First-principles data

When the gas-phase ion-pair formation e⁻ + SbH(tBu)2 → SbH(tBu)⁻ + tBu⁺ + e⁻ is calculated with B2GP-PLYP-D3(BJ)//ωB97X-D3(BJ) (remark: not checked against measurements), the thermochemical threshold at 0 K is 7.57 eV.